PBEsol gives a v_Nb^0 center (site 1 of 4) in trigonal TaNb2CN2 in P3m1, trigonal (periodic cell with 48 atoms) a density of states within about 0.4 eV of the Fermi level of 0.317 states/eV per atom.
PBEsol gives a Mg_Zn center (next to 12 Zn) in cubic PdZn7 in Fm-3m, cubic (site fraction 1/28) a substitution energy of 0.04 eV.
r²SCAN gives a neutral Te interstitial in BaCuCrTe3 in P21/m (24-atom cell) a computed gap between filled and empty levels of 0.187 eV.
PBEsol predicts that a neutral Zr vacancy (site 3 of 3) in HfZr5C5 in P-1 (33-atom cell) has a density of states within about 0.4 eV of the Fermi level of 0.328 states/eV per atom.
PBEsol predicts that a (101) slab of tetragonal VCr4Al in P4/mmm, tetragonal (10.9 Å slab) has a net magnetic moment of 0.05 μB per atom.
PBEsol gives a Bi_Te center (site 1 of 3) in monoclinic Cd4Hg4S5Te3 in Pm, monoclinic (site fraction 1/6) (remark: doubtful: the moment doesn't fit the electron count, so bands are partly filled on this k-mesh) a net spin moment of the cell of 0.559 μB and a largest spin moment on one atom of 0.124 μB.
PBEsol gives a (10-10)-oriented film of Ca2MgRh3 (≈10-Å-thick layer with the outermost Ca substituted by Sr, indices in the ordered crystal's lattice basis) a work function of 2.60 eV.
PET-OMat-S (machine-learned potential) predicts that the (101) surface of BaCa in P4/nmm (8.3 Å film) has a surface energy of 0.28 J/m².
r²SCAN gives a H_i^0 center in trigonal RbMgBiCl6 in P312, trigonal (27-atom cell, chemical potentials of the pure elements) a formation energy of 1.91 eV.
r2SCAN+SOC predicts that a (110) slab of tetragonal Zr3In2Al in P4/mmm, tetragonal (4.4 Å slab) has a work function of 3.76 eV.
r2SCAN+SOC predicts that a Zn_Mg center in tetragonal MgIn2SnAs4 in I-42m, tetragonal (site fraction 1/4) (remark: doubtful: it includes the strain energy of another functional's geometry) has a substitution energy of 0.73 eV.
HSE06 predicts that a Br_O center (next to 2 Si) in hexagonal Bi2Si3O9 in P63/m, hexagonal (site fraction 1/18) has a substitution energy of 6.86 eV.